Simulation summary

RPBE predicts that the tantalum (100) surface has a work function of 3.6 eV.